bixbyite In2O3 in Ia-3, vacancy of In, in its lowest form at each charge by HSE (remark: an unsure charge correction; its two charges lie on unlike sites or axes; not checked against measurements) => shift per unit pressure of the (0/-3) defect level measured from the valence band edge, E_T − E_V 14 meV/GPa, pressure dependence of the (0/-3) level depth below E_C, d(E_C − E_T)/dP 23 meV/GPa